Calculated properties

| Crystal | Symmetry | Case | Functional | Remark | Result |
|---|---|---|---|---|---|
| the gas-phase dissociative electron attachment e⁻ + Ir(MeCp)(C2H4)2 → Ir(MeCp)(C2H4)⁻ + C2H4 | - | - | PBE0-D3(BJ)//ωB97X-D3(BJ) | not checked against measurements | thermodynamic threshold (T = 0 K) 1.40 eV |
| amorphous In-Ga-Zn oxide (In:Ga:Zn = 1:3:2) | - | O atom (bonded to 1 In, 1 Ga and 1 Zn; to 1 In, 1 Ga and 2 Zn without the defect; 3.18 Å from the defect) at an O vacancy (charge 0; the missing O was bonded to 2 In and 1 Ga; nearest metals Ga at 1.6 Å, In at 1.7 Å, In at 2.2 Å, Zn at 2.7 Å and Ga at 2.7 Å) | LAK on r2SCAN geometries | such values missed their lab check; a learned potential made the glass | ¹⁷O quadrupolar coupling constant C_Q 4.34 MHz |
| Pb2P3O10 | Cm | r2SCAN cell and atomic positions, with b > a > c | r2SCAN + Boltzmann transport with a constant mean free path | this method missed its lab check; a component's sign depends on the scattering that is assumed; so anisotropic that a polycrystal's value can lie far from the mean | ordinary RH at 295 K (low-field limit, directional average, negative if electron-like) 5.11 ×10⁻¹⁰ m³/C |
| gas-phase silyl-transfer TS leading from the reactants AlF3 and SiHCl3 to the products Al(SiCl3)F2 and HF | - | reaction path with spin multiplicity 1 | ωB97X-D3(BJ) | - | breaking Al–F bond length 1.92 angstrom; Mayer bond order of the breaking Al–F bond 0.49; breaking H–Si bond length 2.13 angstrom; Mayer bond order of the breaking H–Si bond 0.26; incipient Al–Si bond distance 2.54 angstrom; BO_Mayer(Al–Si) of the forming bond 0.51 |
| a-SiO2 with a surface OH coverage of 4.1 per nm² | - | reaction CF3C2H4SH → C3H4F3S* + H* (by S-H scission, opening one of the surface's Si-O bonds), supercell area of 1.45 nm² | HSE06-D3(BJ)//r2SCAN+rVV10 | not checked against measurements; one patch of a glass that a learned potential made; the slab has a lower form | ΔE_rxn (separated reactants → adsorbed products) -0.50 eV |
| one N-for-Si substitution 4.4 Å deep in C54-type TiSi2(111) with Si termination | - | off-site relaxation of N, indices for a cell with a < b < c | BEEF-vdW on rescaled rev-vdW-DF2 geometries | the same calculation in rev-vdW-DF2 missed its lab check on pure metals; the clean surface is partly reconstructed; metastable, as a structure with a displaced host atom lies lower | formation energy of substitutional N at the Si site relative to NH3(g) − 3/2 H2(g) and Si(s) 2.70 eV |
| monoclinic (P21/c) ZrO2 with Y on 3.12% of the cation sites and Nb on 3.12% of the cation sites | - | stress-free, one quasi-random Zr30YNbO64 cell | r2SCAN+rVV10 | - | direction-averaged clamped-strain static permittivity 20.2; lowest principal low-frequency permittivity at constant strain, electronic plus ionic 16.3; median principal value of the static relative permittivity tensor, constant strain 21.3; highest principal static relative permittivity at constant strain 23.0 |
| BHOC(CH3)(CHC(CH3)(O))* → acac* + BH* on Ir(211) | - | acac: acetylacetonate | optB88-vdW//rev-vdW-DF2 | not checked against measurements | reaction energy with each species adsorbed separately -0.24 eV |
| non-polar orthorhombic (Pbcn) HfO2 with Sr on 6.25% of the cation sites and compensating vacancies on 3.12% of the O sites, with the dopants filling adjacent cation planes in turn, normal to the polar phase's b axis | - | stress-free, Hf30Sr2O62 cell | r2SCAN+rVV10 | not checked against measurements | smallest of the three pseudocubic lattice parameters 4.970 angstrom; middle pseudocubic lattice parameter 5.211 angstrom; maximum pseudocubic lattice parameter 5.642 angstrom |
| C4H6O4(aq) | - | singlet, protonated at carboxyl O ×2; ligand, in any protonation state: succinate | ωB97M-V/SMD//B3LYP-D4 with no outer waters | - | E_HOMO -10.773 eV; E(LUMO) (may correspond to a diffuse state) 0.900 eV; solvation energy ΔE_solv in implicit solvent -56.7 kJ/mol; total dipole moment 3.19 D |
| InGaZnO4 | P2/m | sodium interstitial defect (Na_i), ordered cation arrangement, most stable configuration along its hopping path | HSE06 hybrid DFT | a rival form or path lies close; not checked against measurements | charge-state +1 relaxation volume, Fermi level pinned to the valence band edge 10.7 Å³; relaxation volume at charge +1, Fermi level at the bottom of the conduction band 14.4 Å³ |
| SrPt2As2 | P4/nmm | r2SCAN-optimized geometry | r2SCAN + SOC + Boltzmann transport with a constant relaxation time | the same calculation in r2SCAN missed its lab check on Hall coefficients for a constant mean free path; so anisotropic that a polycrystal's value can lie far from the mean | ordinary RH (B ∥ a, B → 0, 295 K) 7.19 ×10⁻¹⁰ m³/C; RH (ordinary, B → 0, B ∥ c, T = 295 K, negative if electron-like) -2.73 ×10⁻¹⁰ m³/C; ordinary RH at 295 K (low-field limit, directional average, negative if electron-like) 3.88 ×10⁻¹⁰ m³/C |